* O vacancy with 2 La in place of 2 Hf beside it near the interface of orthorhombic HfO2(100) on amorphous SiO2, 0.3 Å beyond interface 1, inside orthorhombic HfO2: HISS (remark: one site in one model; shallow levels aren't counted) stable charge state with the Fermi level at the VBM of orthorhombic HfO2 2 e, stable charge state with the Fermi level at the CBM of orthorhombic HfO2 -2 e